1. MgHf₂ (space group #12): HSE06 near-Fermi-level density of states (DOS, window half-width ≈ 0.4 eV) 0.441 states/eV per atom, Γ-point frequency of the computational cell's topmost phonon branch 244.1 cm⁻¹